Calculated properties

PBEsol gives a neutral vanadium-site vacancy (v_V) in vanadium digermanide (VGe2) in I4/mmm (27-atom cell, V-rich growth conditions) a defect formation energy of 3.02 eV.

LDA gives a neutral tellurium-site vacancy (V_Te) (site 1 of 3) in Se1 Ta1 Te3 Zr1 in P3m1 (supercell size: 24 atoms, reference: pure elements) (remark: doubtful: it includes the strain energy of another functional's geometry) a defect formation energy of 1.75 eV.

AM05 predicts that a neutral indium-on-tin antisite defect (In_Sn) in Cu4 In3 Sn1 in Pmm2 (supercell size: 32 atoms, reference: pure elements) (remark: doubtful: it includes the strain energy of another functional's geometry) has a defect formation energy of 0.11 eV.

r2SCAN gives a neutral phosphorus-on-aluminum antisite defect (P_Al) (site 4 of 4) in Al4 In2 P5 Sb1 in Cm (supercell size: 36 atoms, reference: pure elements) a defect formation energy of 3.24 eV.

r²SCAN+D3(BJ) gives a neutral lutetium-site vacancy (V_Lu) in lutetium fluoride (LuF3) in Pm-3m (32-atom cell, Lu-rich growth conditions) (remark: doubtful: it includes the strain energy of another functional's geometry) a defect formation energy of 20.80 eV.

r2SCAN predicts that a neutral iron-site vacancy (V_Fe) in Fe2 Mn1 Ni12 Pt1 in I4/mmm (supercell size: 32 atoms, reference: pure elements) has a defect formation energy of 2.24 eV.

vdW-DF2 predicts that a neutral Fe vacancy in BaFeCoP2 in I-4m2 (25-atom cell, from the pure elements) has a defect formation energy of 1.05 eV.

r²SCAN+rVV10 predicts that a neutral aluminum-on-nickel antisite defect (Al_Ni) in Al9 Ni2 in P21/c (44-atom cell, Al-rich growth conditions) has a defect formation energy of 1.41 eV.

r²SCAN+D3(BJ) gives a neutral bismuth-site vacancy (V_Bi) in Bi1 Ga1 Sn1 Te1 in R3m (supercell size: 28 atoms, reference: pure elements) a defect formation energy of 0.90 eV.

PBEsol gives a neutral cesium-site vacancy (V_Cs) (11-fold site) in Be1 Cs4 P2 in R-3m (supercell size: 28 atoms, reference: pure elements) (remark: doubtful) a defect formation energy of 1.63 eV.

HSE06 gives a neutral francium-site vacancy (V_Fr) in Br3 Fr1 Sn1 in Pm-3m (supercell size: 35 atoms, reference: pure elements) (remark: doubtful: it includes the strain energy of another functional's geometry) a defect formation energy of 3.55 eV.

r²SCAN+SOC predicts that a neutral Rh vacancy (site 2 of 3) in Ca2Rh4InSb3 in P-4m2 (30-atom cell, from the pure elements) (remark: doubtful: it includes the strain energy of another functional's geometry) has a defect formation energy of 1.11 eV.